According to HSE06 ΔSCF on r2SCAN+rVV10 geometries, an F atom (in ClF; bonded to Cl) of reacted ClF3 (split into ClFO (with O from the slab, with no bond to the surface) and 2 × F (on Al)) on amorphous Al2O3 with a surface OH density of 7.2 nm⁻² (coverage 0.90 per nm²) (remark: its lab check passed, but had no case like this; one small patch, and a learned potential made the glass; the surface is metastable, as it has a lower form; other products may be lower; less sure, as electrons probably drifted into a level that the hole pulls down) has a F 1s BE (vs. E_vac of the adsorbate-free surface, one-point calibration to experiment) of 690.85 eV.
At the rev-vdW-DF2//r2SCAN+rVV10 level, the etch step CH2F2(g) → CH2F (on 1 Mg and 1 O) + F (on 1 Mg) (CH2F2 breaking its C-F bond) on MgO(100) (clean surface) (1.41 nm² cell) (remark: not checked against measurements) shows a ΔE_ads prior to reaction (< 0 when bound) of -0.31 eV and a reaction energy from separated reactants to product of -0.50 eV.
According to r2SCAN ΔSCF on r2SCAN+rVV10 geometries, a C atom (bonded to O and 2 C, and to Rh of the surface; C-O 1.40 Å, C-C 1.44 to 1.50 Å, C-surface Rh 2.12 Å) of intact adsorbed acetylacetone (enol) on bare Rh(111) slab (coverage 1.01 per nm²) (remark: its lab check passed, but had no case like this) has a C 1s core-level binding energy relative to E_F (calibrated against one experimental peak) of 285.71 eV.
According to r2SCAN-D4//ωB97X-D3(BJ), dissociative electron attachment to gas-phase SF3 yielding SF2⁻ + F (remark: not checked against measurements) has a 0 K thermochemical threshold energy of 1.17 eV.
At the PBEsol + transition-state theory with r2SCAN vibrations level, Al2La in Fd-3m (0.2 at.% excess Al) (remark: the same calculation in r2SCAN missed its lab check on diffusion in compounds; a lower path may exist) shows a diffusion activation energy Q at 300 °C for net transport of entire formula units (not tracer diffusion) of 1.73 eV, a base-10 logarithm of the diffusion coefficient for net transport of the compound as whole formula units, non-tracer, in cm²/s, at 100 °C of -30.3, a base-10 logarithm of the diffusion coefficient for net transport of the compound as whole formula units, non-tracer, in cm²/s, at 300 °C of -22.1 and a base-10 logarithm of the diffusion coefficient for net transport of the compound as whole formula units, non-tracer, in cm²/s, at 400 °C of -19.8.
According to r2SCAN on HSE06 geometries, Mg on Zn's site next to a vacancy of Zn in InGaZnO4 in P2/m (Ga and Zn ordered in rows, charge -1, spin 1/2, about C1 symmetry) (remark: this charge is never the stable one) has a combined contribution of all gallium atoms to the net spin magnetisation of -0.01 electrons, a combined contribution of all indium atoms to the net spin magnetisation of 0.00 electrons, a combined contribution of all magnesium atoms to the net spin magnetisation of 0.00 electrons, a combined contribution of all oxygen atoms to the net spin magnetisation of 1.00 electrons and a combined contribution of all zinc atoms to the net spin magnetisation of 0.02 electrons.
According to HSE06 ΔSCF on r2SCAN+rVV10 geometries, an F atom (in a molecule with no bond to the surface; bonded to H; accepting an H bond from O, donating an H bond to O) of intact adsorbed HF on amorphous SiO2 with a surface OH density of 4.1 nm⁻² (coverage 0.69 per nm²) (remark: its lab check passed, but had no case like this; one small patch, and a learned potential made the glass; the surface is metastable, as it has a lower form) has a F 1s BE (vs. E_vac of the adsorbate-free surface, one-point calibration to experiment) of 692.62 eV.
At the r2SCAN-D4/SMD//B3LYP-D4 with no outer waters and a literature proton hydration energy level, the aqueous equilibrium [Zr(C2H4NO2)(OH)3(H2O)] ⇌ [Zr(C2H4NO2)(OH)4]⁻ + H⁺ (ligand, in any protonation state: glycinate) (remark: the same calculation in ωB97M-V/SMD missed its lab check; the method's mean absolute error on like measurements is 4.0 log units) shows a pKa value at 25 °C of 8.4.